wurtzite ZnO co-doped with Na (4.17% of cation sites) and Sc (4.17% of cation sites) (zero external stress, random alloy modelled by one Zn44Na2Sc2O48 SQS, no domain walls) was studied in r2SCAN+rVV10 (remark: this method missed its lab check), where its piezoelectric constant d33 equals 16.4 pm/V, its piezoelectric constant d31 equals -7.6 pm/V, its piezoelectric constant d15 equals -13.9 pm/V and its piezoelectric constant d33,f of a clamped film (along c) equals 7.41 pm/V.
NMe3 adsorbed on Ru(0001), with a quarter layer of O in hcp hollows (2×2) (coverage 0.99 per nm², intact) was studied in r2SCAN+rVV10, where its shortest bond from adsorbate N to surface Ru equals 2.41 Å and its largest change in C-N bond length on adsorption equals 0.030 Å.